| Compound | Symmetry | System | Method | Remark | Result |
|---|---|---|---|---|---|
| Fe2Co3Ge | P-3m1 | - | PBEsol+DMFT | - | largest persistent d-electron local moment in the paramagnet 2.573 μ_B; maximum instantaneous local moment of a d shell 2.776 μ_B |
| LiVSi2O6 | C2/c | - | PBEsol+DMFT | - | largest persistent d-electron local moment in the paramagnet 1.966 μ_B; maximum instantaneous local moment of a d shell 2.146 μ_B |
| CuBS2 | I-42d | Ru substituting for Cu, 1 in 10 | PBEsol+DMFT | - | largest persistent d-electron local moment in the paramagnet 0.769 μ_B; maximum instantaneous local moment of a d shell 1.343 μ_B |
| NiCu3O6 | Cmmm | - | PBEsol+DMFT | - | largest persistent d-electron local moment in the paramagnet 1.167 μ_B; maximum instantaneous local moment of a d shell 1.541 μ_B |
| NbOI3 | C2 | Br-on-I substitution (BrI) (site 3 of 3), Br doping level: 8.33% | PBEsol+DMFT | - | largest persistent d-electron local moment in the paramagnet 0.052 μ_B; maximum instantaneous local moment of a d shell 1.564 μ_B |
| alpha-Ge3N4 | - | Cu-on-Ge substitution (CuGe) (site 2 of 2), 1 out of 12 | PBEsol+DMFT | - | largest persistent d-electron local moment in the paramagnet 0.047 μ_B; maximum instantaneous local moment of a d shell 0.462 μ_B |
| FeIr2 | C2/m | - | PBEsol+DMFT | not the ground state | largest persistent d-electron local moment in the paramagnet 1.661 μ_B; maximum instantaneous local moment of a d shell 2.367 μ_B; quasiparticle mass enhancement 1/Z 2.521 |
| TbTiSi | P4/nmm | (100) face, 4.0 Å thick layer | PBEsol+DMFT | - | largest persistent d-electron local moment in the paramagnet 0.593 μ_B; maximum instantaneous local moment of a d shell 1.730 μ_B; quasiparticle mass enhancement 1/Z 1.347 |
| Fe3Ge | Pm-3m | - | PBEsol+DMFT | - | largest persistent d-electron local moment in the paramagnet 1.765 μ_B; maximum instantaneous local moment of a d shell 2.314 μ_B |
| A15 V3Sn | Pm-3n | As-on-Sn substitution (As_Sn), 1 out of 8 | PBEsol+DMFT | - | largest persistent d-electron local moment in the paramagnet 0.404 μ_B; maximum instantaneous local moment of a d shell 1.958 μ_B |
| Ca4Fe4P4CN3 | I4mm | - | PBEsol+DMFT | - | largest persistent d-electron local moment in the paramagnet 0.229 μ_B; maximum instantaneous local moment of a d shell 1.636 μ_B; quasiparticle mass enhancement 1/Z 1.413 |
| ZrVMn4 | F-43m | neutral vanadium on the Mn site, 24-atom host supercell | PBEsol+DMFT | - | largest persistent d-electron local moment in the paramagnet 0.653 μ_B; maximum instantaneous local moment of a d shell 2.104 μ_B |
| BaMn2Al9 | P6/mmm | - | PBEsol+DMFT | - | largest persistent d-electron local moment in the paramagnet 1.063 μ_B; maximum instantaneous local moment of a d shell 2.074 μ_B |
| Ta6Mo | I4/mmm | (001) face, 11.5 Å thick layer | PBEsol+DMFT | - | largest persistent d-electron local moment in the paramagnet 0.087 μ_B; maximum instantaneous local moment of a d shell 1.722 μ_B; quasiparticle mass enhancement 1/Z 1.020 |
| MgRhCo2C | Pmmm | Al substituting for Mg, 1 in 6 | PBEsol+DMFT | - | largest persistent d-electron local moment in the paramagnet 0.521 μ_B; maximum instantaneous local moment of a d shell 1.474 μ_B |
| ZrV7C4S4 | C2/m | closely spaced dopants | PBEsol+DMFT | - | largest persistent d-electron local moment in the paramagnet 0.309 μ_B; maximum instantaneous local moment of a d shell 1.832 μ_B |
| TiIr3O8 | R-3 | Cl-on-O substitution (ClO) (next to 3 Ir), 1 out of 16 | PBEsol+DMFT | - | largest persistent d-electron local moment in the paramagnet 0.050 μ_B; maximum instantaneous local moment of a d shell 1.151 μ_B |
| Ti6MnP2 | P-62m | (10-10) surface, 5.9 Å film | PBEsol+DMFT | - | largest persistent d-electron local moment in the paramagnet 0.525 μ_B; maximum instantaneous local moment of a d shell 1.931 μ_B; quasiparticle mass enhancement 1/Z 1.310 |
| 2H-NbS2 | P63/mmc | - | PBEsol+DMFT | - | largest persistent d-electron local moment in the paramagnet 0.263 μ_B; maximum instantaneous local moment of a d shell 1.691 μ_B |
| Ir2RhCo4Ni | P4/mmm | - | PBEsol+DMFT | - | largest persistent d-electron local moment in the paramagnet 0.684 μ_B; maximum instantaneous local moment of a d shell 1.640 μ_B |
| Mn2CrGeS6 | R3 | neutral vacancy on the S sublattice (VS) (site 2 of 2), 30-atom host supercell | PBEsol+DMFT | - | largest persistent d-electron local moment in the paramagnet 3.627 μ_B; maximum instantaneous local moment of a d shell 3.792 μ_B |
| Nb2Ir2In | P4/mbm | (100) face, 11.5 Å thick layer | PBEsol+DMFT | - | largest persistent d-electron local moment in the paramagnet 0.310 μ_B; maximum instantaneous local moment of a d shell 1.769 μ_B; quasiparticle mass enhancement 1/Z 1.130 |
| Mn3Ga2Al2 | - | (100) surface slab, with a thickness of about 8 Å, orientation given in the ordered crystal's own axes | PBEsol+DMFT | - | largest persistent d-electron local moment in the paramagnet 3.265 μ_B; maximum instantaneous local moment of a d shell 3.454 μ_B |
| Sc3NbO | Pm-3m | - | PBEsol+DMFT | - | largest persistent d-electron local moment in the paramagnet 0.426 μ_B; maximum instantaneous local moment of a d shell 1.878 μ_B |
| MnNi6Zn | P4/mmm | Al-on-Zn substitution (AlZn), 1 out of 4 | PBEsol+DMFT | - | largest persistent d-electron local moment in the paramagnet 3.254 μ_B; maximum instantaneous local moment of a d shell 3.484 μ_B |
| Nb2VCN2 | P3m1 | - | PBEsol+DMFT | - | largest persistent d-electron local moment in the paramagnet 0.223 μ_B; maximum instantaneous local moment of a d shell 1.746 μ_B |
| fluorite-type FeSi2 | - | (110) face, 9.4 Å thick layer | PBEsol+DMFT | - | largest persistent d-electron local moment in the paramagnet 0.359 μ_B; maximum instantaneous local moment of a d shell 1.716 μ_B; quasiparticle mass enhancement 1/Z 1.338 |
| BaFe2Al9 | P6/mmm | Mn-on-Fe substitution (MnFe), Mn doping level: 16.7% | PBEsol+DMFT | - | largest persistent d-electron local moment in the paramagnet 1.151 μ_B; maximum instantaneous local moment of a d shell 2.101 μ_B |
| Hf2ZrNbN4 | I-4m2 | - | PBEsol+DMFT | - | largest persistent d-electron local moment in the paramagnet 0.137 μ_B; maximum instantaneous local moment of a d shell 1.616 μ_B; quasiparticle mass enhancement 1/Z 1.063 |
| Pd8Sn | I4/mmm | - | PBEsol+DMFT | - | largest persistent d-electron local moment in the paramagnet 0.065 μ_B; maximum instantaneous local moment of a d shell 0.680 μ_B; quasiparticle mass enhancement 1/Z 1.127 |
| TiCrAlC | P-6m2 | (11-20) surface, 4.4 Å film | PBEsol+DMFT | - | largest persistent d-electron local moment in the paramagnet 0.199 μ_B; maximum instantaneous local moment of a d shell 1.918 μ_B; quasiparticle mass enhancement 1/Z 1.153 |
| VPt8 | - | (110) film, about 12 Å thick | PBEsol+DMFT | - | largest persistent d-electron local moment in the paramagnet 0.250 μ_B; maximum instantaneous local moment of a d shell 1.855 μ_B; quasiparticle mass enhancement 1/Z 1.045 |